When strontium palladium antimonide (SrPd2Sb2) (P4/nmm) is calculated with r2SCAN+rVV10, the average volume per atom is 23.1 Å³/atom.